Computed values

HSE06 on r2SCAN geometries predicts that an H atom (neighbours Ga at 1.63 Å (which has 3 O), Zn at 1.79 Å (4 O); nearest O at 2.59 and 2.59 Å) at an O vacancy holding one H (charge +1; as H on metal; the missing O was bonded to 1 Ga and 2 Zn; nearest metals Ga at 1.7 Å, Zn at 1.8 Å, Zn at 2.4 Å, Zn at 3.3 Å and Zn at 3.4 Å) in amorphous InGaZnO4 with a low mass density of 5.53 g cm⁻³ (remark: such values missed their lab check, which had only other elements; a learned potential made the glass) has an electric quadrupole coupling constant C_Q of the ²H nucleus of 0.081 MHz and a η (EFG) of 0.15.